DFT results

| crystal | space group | system | theory | remark | VBM depth below vacuum [eV] |
|---|---|---|---|---|---|
| σ-nickel(II) pyrophosphate | P21/c | (0 1 0)-oriented surface, t_film = 4.9 Å | r²SCAN+rVV10 | not the ground state | 7.06 |